First-principles data

| Formula | Space group | System | Method | Remark | Result |
|---|---|---|---|---|---|
| initially bare α-Al2O3(1-102), after replacing 0.8 O per nm² by S | - | periodic surface cell, 1.22 nm² in area | rev-vdW-DF2//r2SCAN+rVV10 | - | shift of the vacuum level from the unmodified surface, relative to the potential deep in the slab 0.36 eV |
| cubic Fe | Im-3m, no. 229 | cleavage through a sheet of As on Fe sites in the (100) plane, 3.22 As atoms/nm² (1 per 4 primitive surface cells), charge-neutral supercell, cleaved between atomic layers 1.39 Å apart | RPBE on rescaled PBEsol geometries | not checked against measurements | change in unrelaxed cleavage energy per As atom with respect to the pristine crystal -1.50 eV; rigid-block cohesive strength estimated at the separation of maximum traction in PBEsol 25.7 GPa; relative shift of the maximum traction from the pure-crystal value, estimated at the opening of maximum traction in PBEsol -14.8 % |
| GaSb | - | Va_Ga-Va_Sb associate, ground-state structure at each charge state q | DD-r2SCAN | not checked against measurements | transition level ε(0/2-) measured from the VBM 0.32 eV; pressure coefficient of ε(0/-2) − EV -111 meV/GPa; linear pressure coefficient of E_CBM − ε(0/-2) 256 meV/GPa |
| In-Ga-Zn oxide (amorphous, 1:2:1 metal atomic ratio) | - | Zn atom (bonded to 5 O; 2.29 Å from the defect) at interstitial H (charge -1; as H on metal; nearest metals Ga at 1.5 Å, Zn at 2.3 Å, Ga at 3.1 Å, Ga at 3.2 Å and Ga at 3.2 Å) | HSE06 on r2SCAN geometries | such values missed their lab check; a learned potential made the glass; usually not the lowest form at this charge; the sign means little, as η is near 1 | ⁶⁷Zn quadrupole coupling constant (C_Q) 17.0 MHz |
| freestanding (110)-oriented rutile GeO2 (P42/mnm) film 6 cation layers thick | - | 2x1 slab supercell without adsorbates | one-shot HSE06 on r2SCAN+rVV10 orbitals and geometries | not checked against measurements; the k-mesh can miss a band edge | electron affinity from the bulk CBM, averaged over both surfaces 5.71 eV |
| amorphous GaZnO_x (Ga/Zn = 2/1) | - | Ga atom (bonded to 4 O; 3.08 Å from the defect) at interstitial H (charge -1; as H on metal; nearest metals Ga at 1.6 Å, Ga at 2.7 Å, Zn at 3.0 Å, Zn at 3.0 Å and Ga at 3.1 Å) | HSE06 on r2SCAN geometries | such values missed their lab check; a learned potential made the glass; usually not the lowest form at this charge | ⁷¹Ga quadrupole coupling C_Q (eQV_zz/h) -20.9 MHz |
| Al(CH3O)I(ads) → Al(CH3O)(ads) + I(ads) on Al-terminated D023-ZrAl3(110) | - | - | rev-vdW-DF2 | this method missed its lab check | activation energy from the adsorbed reactant 0.44 eV |
| bare Ir(111) | - | ordered monolayer of the carboxylic acid C13H10O2 (R-COOH → RCOO* + ½ H2, R = biphenyl-4-yl), 4.49 molecules per nm², 2 per cell | BEEF-vdW on rev-vdW-DF2 geometries | this kind of calculation missed its lab check; such changes were mostly too negative | Φ_coated − Φ_uncoated -2.31 eV |
| reaction Ni(CH2CHCH2)(Cp)* → Ni(cyclo[CCHCHCHCH])(CH2CHCH2)* + H* on Ni-terminated δ-Ni2Si(100) (axes b < a < c) precovered with 13.4 Si per nm² | - | slab area 1.05 × 10⁻¹⁴ cm² per cell | harmonic transition-state theory on optB88-vdW//rev-vdW-DF2 | the same calculation in rev-vdW-DF2 missed its lab check on clean surfaces' barriers; the surface itself rearranges; DFT didn't follow the whole path; may be too fast, as any rise to the separated fragments isn't counted | log10(kf/s⁻¹) at 200 °C 0.9; log10(kf/s⁻¹) at 300 °C 2.9; log10(kf/s⁻¹) at 400 °C 4.4; log10 of the reactive uptake coefficient per gas-surface collision at T = 300 °C 0.0 |
| OH-covered monoclinic HfO2(-111) (2.3 terminal OH nm⁻², 2.3 bridging OH nm⁻²) | - | band of the bend of OH bonded to two Hf (mixed with the Hf-O stretch of OH bonded to two Hf; the 4th highest in wavenumber of 4 such; one mode per cell) at the reacting site after the step O-HfCl3* + H2O → O-HfCl2(OH)* + HCl (earlier: HfCl4 binds at O-H and loses Cl as HCl), computational cell 1.3 nm² in area | r2SCAN+rVV10 | the product may have lower forms | weight of the assigned motion in the band 57 % |
| the aqueous cleavage of the Si-H bond of Si(GeH3)3-H (a cluster model of SiGe) by F⁻ with NH4⁺ | - | 3 further explicit waters, etchant at 1 mol/L, its parts already together, associative path | ωB97M-V/C-PCM//B3LYP-D4 | this method missed its lab check; the change with temperature is unreliable | log10 k (Eyring, per bond, k in s⁻¹, 80 °C, 1 M preassociated etchant) -4.4 |
| ZrSSe(Se-Zr-S)/ZrS2, halfway between AbC AcB and AbC BaC, ZrSSe on top and its atoms listed from the bottom | - | stacking sequence read from the bottom up, capital letters denote anions, lattice-matched by strain | r2SCAN+rVV10 | not checked against measurements | E_tot − E_tot(AbC AcB stacking) 13.29 meV per unit cell; interlayer separation measured between the facing planes of atoms 3.204 Å; Δφ (electrostatic potential in vacuum, above minus below) 54.9 mV |